- V_C near the polar-face nitrided SiO2–4H-SiC interface, 3.2 Å into the 4H-SiC from interface 2, the C face, (000-1), of 4H-SiC against nitrided SiO2, at a site bonded to 4 Si: HISS (remark: one site in one model; includes a wider rearrangement of the stack; the carrier is trapped on other atoms nearby; involves a charge that breaks a bond of the interface's own; not converged with the cell's size; the same calculation in HSE06 missed its lab check) transition level above valence band of 4H-SiC (+2/+1) 1.34 eV